Simulation summary

When V substituting for Mo (14-fold site) in Ta2Mo3 in I4/mmm (1 in 15) is calculated with optB86b-vdW (remark: doubtful: it includes the strain energy of another functional's geometry), the substitutional energy is 0.21 eV.

We ran GGA-PBEsol on Ba substituting for K in CsKZnSn in Amm2 (1 in 8) (remark: doubtful) and found that its substitutional energy is -0.35 eV.

When W substituting for Ga in zinc blende gallium(III) nitride in F-43m, No. 216 (site fraction 1/16) is calculated with GAM, the substitutional energy is 4.78 eV.

We ran PET-OMAD-S (machine-learned potential) on Sb substituting for Ta (next to 6 C) in TaNbCN in P3m1, No. 156 (site fraction 1/12) and found that its substitutional energy is 7.07 eV.

When Al substituting for Co in ZrCo2Zn in Fm-3m, No. 225 (site fraction 1/16) is calculated with SevenNet-l3i5 (machine-learned potential), the substitutional energy is 0.01 eV.

When Pb substituting for In in Zr6InAl in P4/mmm, No. 123 (site fraction 1/4) is calculated with BEEF-vdW (remark: doubtful: it includes the strain energy of another functional's geometry), the substitutional energy is 0.42 eV.

When La substituting for Sc (next to 8 Al) in Sc4AgAl3 in Pmmm, No. 47 (site fraction 1/16) is calculated with PET-MAD-S 1.6 (machine-learned potential), the substitutional energy is 0.81 eV.

When Cu substituting for Cr in CrWN2 in Cm, No. 8 (site fraction 1/8) is calculated with GGA-PBEsol, the substitutional energy is 0.96 eV.